| Crystal | Case | Theory | Remark | Result |
|---|---|---|---|---|
| a-SiO2 with 4.1 OH/nm² | reaction O-H* + O-Fe(iPr-amd)* → (O)2Fe* + HiPr-amd (later ligand exchange; following O-H* + Fe(iPr-amd)2 → O-Fe(iPr-amd)* + HiPr-amd; the grafted Fe is bonded to one O of the surface; iPr-amd = N,N'-diisopropylacetamidinato), cell cross-section 1.45 nm² parallel to the surface | RPBE//r2SCAN+rVV10 | r2SCAN+rVV10 missed its lab check on barriers; a lower path may exist; may be largely strain; one patch of a glass that a learned potential made | activation energy 0.27 eV; reverse barrier height with respect to the products in their adsorbed state 0.61 eV; overall kinetic barrier for reaction and desorption (largest cumulative climb between any state and a later one) 0.65 eV |
| Si(110) with a single hydrogen atom chemisorbed on each first-layer silicon atom | etch step F2(g) → F (on the site's neighbour Si) + F (on the site's own Si), with the surface's Si-Si parted (the first reaction of F2 near the Si-Si back bond of (*Si)(*SiH)SiF2; once the site has reacted with 1 HF), computational cell spanning 1.25 nm² in the surface plane | HSE06-D3(BJ)//r2SCAN+rVV10 | r2SCAN+rVV10 missed its lab check on barriers; another bond may react more easily; its electronic state is in doubt; the saddle may be that of another motion | E_act (adsorbed reactants → TS) 0.00 eV; ΔE_TS vs. isolated reactants -0.04 eV; reverse barrier 7.30 eV; effective barrier (largest energy rise from an earlier to a later state along the pathway) 0.00 eV |
| Ge(111) terminated with one F per outermost Ge atom | etch step (*Ge)3GeF + H2O(g) + H2O(g) → (*Ge)3Ge(OH) + HF(g) + H2O(g) (H2O replacing F, with a second H2O as the proton's relay), simulation cell with a 1.25 nm² cross-section parallel to the surface | r2SCAN+rVV10 | this method missed its lab check on barriers | E(TS) − E(adsorbed state) 0.19 eV; ΔE_TS (relative to the separated reactants) -1.10 eV; energy barrier of the back reaction from the adsorbed products 0.08 eV; overall barrier height with desorption, max(E_j − E_i) for state j after state i 1.43 eV |
| otherwise H-terminated AlN(0001) | reaction AlCl3(g) + NH2* → NH(AlCl2)* + HCl(g) (exchange with a surface group; the two bonds swap partners) at a surface Al atom, θ_H = 0.75 ML, neighbouring Al site occupied by H, cell area 1.00 nm² | ωB97M-V//r2SCAN+rVV10 | not checked against measurements; a higher saddle may lie on the way; a lower path may exist; no saddle was found; the surface rearranged as it relaxed | E_a from the start of the path 3.22 eV |
| chlorinated (0001) face of α-phase Al2O3 with surface densities of 5.1 nm⁻² for terminal Cl and 5.1 nm⁻² for μ-OH | etch step *AlCl + *O + HF(g) + HF(g) → *AlCl-F + *O-H + HF(g) (HF splitting its H-F bond over AlCl and O, with a second HF as the proton's relay), computational cell spanning 1.37 nm² in the surface plane | HSE06-D3(BJ)//r2SCAN+rVV10 | not checked against measurements; a higher saddle may lie on the way; the saddle covers only a later part of the step | E_act (adsorbed reactants → TS) 0.25 eV |
| H-terminated 4H-SiC(000-1) (one H per surface C atom) | etch step H2O2(g) → H2O (near the surface, with no covalent bond to it) + O (on the site's neighbour Si and a further C), with the surface's Si-C parted (the first reaction of H2O2 near the C-Si back bond of (*Si)3CH), computational cell spanning 0.98 nm² in the surface plane | RPBE//r2SCAN+rVV10 | r2SCAN+rVV10 missed its lab check on barriers; a structure isn't fully relaxed; another bond may react more easily; on the hexagonally stacked one of this polytype's two terraces | E_act (adsorbed reactants → TS) 1.78 eV; ΔE_TS vs. isolated reactants 1.89 eV; reverse barrier 3.19 eV; effective barrier (largest energy rise from an earlier to a later state along the pathway) 1.89 eV |
| otherwise clean Si0.5Ge0.5(001)-2×1, strained to the lattice of Si (−2.0%) | reaction BCl2* → BCl* + Cl* (decomposition of an adsorbed fragment; the group's Cl moves to a surface Si atom that is two bonds from its site, and its B atom bonds to a surface Ge atom that is two bonds from its site) at the two atoms of one dimer (Si-BCl2 and Si-Cl), 2.36 nm² cell | r2SCAN+rVV10 | this method missed its lab check on barriers; a state with two lone dangling bonds may have a lower, spin-polarized form; may be too high, as neighbouring dimers tilt alike at a saddle; one random arrangement of the alloy; the saddle covers only part of the step | activation energy 0.76 eV |
| fluorinated monoclinic ZrO2(001), with 7.5 bridging F per nm² | etch step HCl(g) → Cl (on 1 Zr) + H (on 1 O) (HCl splitting its H-Cl bond, starting over Zr and O), computational cell spanning 1.07 nm² in the surface plane | r2SCAN+rVV10 | not checked against measurements; no saddle was found; the barrier from the intact adsorbed state is unknown | reaction barrier relative to the initial structure of the pathway 0.00 eV |
| ZnSnO3 glass | reaction Zn-O + H2O → Zn-OH + H-O of one molecule with one Zn-O bond, for one 1.99 Å Zn–O linkage taken as typical, its attacked Zn having 4 bonds to O and its outgoing O bridging 4 Zn at 90°, 109° and 113° to the linkage | r2SCAN on r2SCAN+rVV10 geometries | barely checked against measurements; a learned potential made the glass; other bonds change too; probably about 0.2 eV too low, to judge by coupled cluster on molecules; the search is unsure in glasses with a metal; includes the molecule's move from another atom, where it may react more easily | activation energy E_a from the lowest-energy pre-reaction state at the bond 2.01 eV |
| hydroxylated h-La2O3(0001) with 10.0 OH/nm² | reaction O-H* + O-Ti(NMe2)3* → (O)2Ti(NMe2)2* + HNMe2 (later ligand exchange; following O-H* + Ti(NMe2)4 → O-Ti(NMe2)3* + HNMe2; the grafted Ti is bonded to one O and one OH of the surface), cell cross-section 1.20 nm² parallel to the surface | ωB97M-V//r2SCAN+rVV10 | r2SCAN+rVV10 missed its lab check on barriers | activation energy 0.33 eV; reverse barrier height with respect to the products in their adsorbed state 0.17 eV |
| ZrSiO4 glass | reaction Si-O + NH3 → Si-NH2 + H-O of one molecule with one Si-O bond, 3 typical bonds, averaged | PBE0-D3(BJ) on r2SCAN+rVV10 geometries | barely checked against measurements; a learned potential made the glass; probably about 0.2 eV too low, to judge by coupled cluster on molecules; the search is unsure in glasses with a metal; includes the molecule's move from another atom, where it may react more easily; at some sites a higher saddle may lie on the way | activation energy E_a from the lowest-energy pre-reaction state at the bond 2.76 eV |
| NH2/NH-terminated β-Si3N4(10-10) (4.5 NH2/nm², 4.5 NH/nm²) | etch step (*N)3Si(NH2) + HCl(g) → (*N)3SiCl + NH3(g) (HCl replacing NH2), computational cell spanning 1.32 nm² in the surface plane | HSE06-D3(BJ)//r2SCAN+rVV10 with a CCSD(T) cluster correction | r2SCAN+rVV10 missed its lab check on barriers; a higher saddle may lie on the way; a lower path may exist; a proton is already shared or passed in the adsorbed state; the saddle covers only a later part of the step | E_act (adsorbed reactants → TS) 1.43 eV |